First-principles data

## Sr4SeTe3 (Cmmm), +2.4% uniaxial strain along [100], other dimensions held
MVS results
remark: doubtful
electron band mass: 0.37 m_e